DFT results

r2SCAN run on Mg2Ir2Zn [P4/mbm] finished: calculated density = 10 g/cm^3
r2SCAN run on As3 Mg1 Pt4 Sr2 [P-4m2, #115] finished: calculated density = 9.98 g/cm^3